[r2SCAN] NiSi [Pnma, #62], vanadium-on-Si substitution (remark: it's magnetic in only some functionals): relaxation volume (192-site supercell) = 2.3 Å³, distance from the defect atom to the nearest Ni atom = 2.36 Å, displacement of the V defect atom from the center of its site = 0.32 Å, Bader charge of the V defect atom = 1.12 e, local magnetic moment of the V defect atom along the cell's = 1.81 μB
[r2SCAN+rVV10] Zn [P6_3/mmc, #194]: cohesive energy = 1.69 eV/atom; vs expt.: Zn (hcp, P63/mmc): cohesive energy 1.35 eV per atom
[HSE06 on r2SCAN+rVV10 geometries] nanosheet of GaSe with 3 quadruple layers arranged as AbbA BccB CaaC, stacking listed bottom to top, anions in uppercase (remark: not checked against measurements): valence band maximum relative to the vacuum above (at 0.12 of the way from Γ to M) = -5.828 eV, share of the valence band maximum on layer 1 from the bottom = 24 %, share of the valence band maximum on layer 2 from the bottom = 51 %, share of the valence band maximum on layer 3 from the bottom = 26 %, conduction band minimum relative to the vacuum above (at Γ) = -3.586 eV, share of the conduction band minimum on layer 1 from the bottom = 31 %
[RPBE] fluorite-type NiSi2, Ru-on-Ni substitution (remark: not checked against measurements): isotropic principal value of the elastic dipole (positive if it expands the crystal) = 2.4 eV
[self-consistent HSE06 on r2SCAN+rVV10 geometries] a shorted capacitor of wurtzite Al0.67Sc0.33N (0001) between Zr-ended ZrN(111) electrodes, 8 cation planes thick, ordered alloy with zigzag chains of the rarer cation, rock-salt ZrN strained to fit the film, abrupt single-domain model (remark: not checked against measurements; a hybrid is unreliable in the metal): out-of-plane electric field in the film (negative if it opposes the polarization) = -3.6 MV/cm
[r2SCAN+rVV10] substrate-free film with 6 layers of cations cut parallel to (001) from a theta-phase Al2O3 crystal (C2/m), indexed with a = 11.8 Å, b = 2.9 Å, c = 5.6 Å, no adsorbates (remark: not checked against measurements; it may have no barrier to the lower form; only metastable): mean cation Bader charge in cation layer 1 (counted from the surface, mean of both faces) = 2.48 e, mean cation Bader charge in cation layer 2 (counted from the surface, mean of both faces) = 2.50 e, mean cation Bader charge in cation layer 3 (counted from the surface, mean of both faces) = 2.50 e
[scalar-relativistic r2SCAN] neutral Sb atom interacting with a neutral Bi atom in vacuum, most stable electronic state found: highest occupied orbital energy (1.5 Å apart) = -4.51 eV, highest occupied orbital energy (1.6 Å apart) = -4.78 eV, highest occupied orbital energy (1.8 Å apart) = -5.28 eV, highest occupied orbital energy (2 Å apart) = -5.70 eV, highest occupied orbital energy (2.2 Å apart) = -6.00 eV, highest occupied orbital energy (2.4 Å apart) = -6.05 eV
[optB88-vdW//r2SCAN+rVV10] amorphous Si3N4, surface groups: 4.3 NH2/nm² + 4.3 NH/nm², reaction N-H* + SiH3Cl → N-SiH2Cl* + H2, surface cell area 1.16 nm² (remark: not checked against measurements; its edge-sharing tetrahedra may be unusually reactive; one patch of a glass that a learned potential made; other bonds change too; the slab has a lower form): reaction energy (from the separated reactants to the adsorbed products) = -1.27 eV, reaction energy (from the separated reactants to the separated products) = -1.14 eV, desorption energy of the gaseous product = 0.13 eV